Computed values

compound	space group	theory	density of states at the Fermi level [per eV per atom]
AuCu<sub>2</sub>Pd	P4/mmm, tetragonal	r2SCAN meta-GGA	0.26